First-principles data

K3BiAs6Se12 (space group P-3) / r2SCAN+rVV10 shifted to the HSE06 gap / long-wavelength index of refraction 2.84 / high-frequency relative permittivity 8.09 / index of refraction at 589 nm 3.34 / static electronic birefringence 0.393 / double refraction for 589 nm light 0.488 / direct absorption edge (α = 1 μm⁻¹) 2.25 eV